monoclinic ZrO2, pair made of a substitutional nitrogen impurity at the oxygen site and a substitutional yttrium impurity at the zirconium site (N_{O}–Y_{Zr}), charge +1, spin 1/2, on the O site with 3 Zr at a mean 2.09 Å, about C1 symmetry, nucleus: Zr with 6 O at 2.07 to 2.28 Å and 1 N at 2.28 Å, 2.28 Å from the atom with the most spin; HSE06 (remark: the isotropic part is numerically unsure by about 3 MHz; the isotropic part lacks core polarization); isotropic ⁹¹Zr hyperfine coupling a: 9.96 MHz